GaAs (space group F-43m) doped with C to 1.4×10²¹ cm⁻³ (6.25% substitution of Ga) (periodic array of neutral dopants, at the undoped r2SCAN lattice, no spin-orbit coupling) was studied in HSE06 on r2SCAN geometries (remark: not checked against measurements; unreliable, as the coarse k-mesh may polarize the carriers falsely; its carriers are neither clearly free nor bound), where its Ev(minority spin) − Ev(majority spin) equals 0.018 eV.
Nb-doped 2H-WSe2 (P63/mmc, 12.5% of W sites substituted, 2.0×10²¹ cm⁻³) (bulk layered crystal, periodic array of neutral dopants, at the undoped r2SCAN+rVV10 lattice, no spin-orbit coupling) was studied in HSE06 on r2SCAN+rVV10 geometries (remark: not checked against measurements; unreliable, as the coarse k-mesh may polarize the carriers falsely), where its Ev(minority spin) − Ev(majority spin) equals 0.165 eV and its conduction band edge spin splitting (minority minus majority) equals 0.019 eV.